First-principles data

Task: estimate the r2SCAN meta-GGA result for Cu3NbSeS3 in R3m (at 600 K).
Answer: κ<sub>L</sub> along a 2.1 W/(m K), κ<sub>L</sub>,b 2.1 W/(m K) and κ<sub>ph</sub> ∥ c 2.3 W/(m K)

Task: estimate the r2SCAN+U result for YMnTeO<sub>6</sub> in #15 (600 K).
Answer: κ<sub>lat</sub> 4.1 W/(m K), κ<sub>L</sub> (isotopically pure) 4.1 W/(m K), phonon thermal conductivity κ<sub>ph</sub> in grains of size 100 nm 3.3 W/(m K), lattice heat diffusivity 1.3 mm²/s, isochoric volumetric heat capacity 3.06 MJ/(m³ K) and anharmonic linewidth/frequency (heat-capacity-weighted, %) 3.0

Task: estimate the r2SCAN meta-GGA result for ordered In<sub>0.75</sub>Ga<sub>0.25</sub>N in #8 (300 K).
Answer: κ<sub>lat</sub> 57 W/(m K), κ<sub>L</sub> (isotopically pure) 58 W/(m K), phonon thermal conductivity κ<sub>ph</sub> in grains of size 100 nm 20 W/(m K), lattice heat diffusivity 26 mm²/s, isochoric volumetric heat capacity 2.19 MJ/(m³ K) and anharmonic linewidth/frequency (heat-capacity-weighted, %) 0.32

Q: What does r2SCAN+U give for MnSc<sub>2</sub>SnO<sub>6</sub> in #146 (600 K)?
A: The κ<sub>lat</sub> is 4.4 W/(m K), the κ<sub>L</sub> (isotopically pure) is 4.4 W/(m K), the phonon thermal conductivity κ<sub>ph</sub> in grains of size 100 nm is 3.2 W/(m K), the lattice heat diffusivity is 1.4 mm²/s, the isochoric volumetric heat capacity is 3.25 MJ/(m³ K) and the anharmonic linewidth/frequency (heat-capacity-weighted, %) is 3.8.